compound	space group	system	functional	remark	result
PbLiCsSe2	C2/m	-	r²SCAN+rVV10	-	volume 33.7 Å³ per atom
ordered Cd0.4Zn0.6S0.4Te0.6	Cm	In at the Cd position (In(Cd)) (next to 4 Te), substituted fraction x = 1/6	GGA-PBEsol	doubtful: the moment doesn't fit the electron count, so bands are partly filled on this k-mesh	theoretical gap between filled and empty levels 0.000 eV
NaFeGe2O6	C2/c	-	MS1	not the ground state	net moment 0.50 μB per atom
KSrCaBiO5	Imm2	-	GGA-PBEsol	-	mean electron mass 0.56 electron masses
Al3Fe2Si	Fd-3m	Tl at the Al position (Tl(Al)), substituted fraction x = 1/12	HSE	-	density of states within about 0.4 eV of the Fermi level 0.299 states/eV per atom
ZnBeMgTe3	P3m1	-	HSE	-	lattice constant a 4.276 Å; lattice constant c 10.69 Å
KBH4(001) surface	P42/nmc	9.8 Å thin film	DFT-LDA	-	surface energy 0.18 J/m²
ZnSn2O3	Pmn21	-	rVV10	without LO-TO splitting	top optical phonon 568 cm⁻¹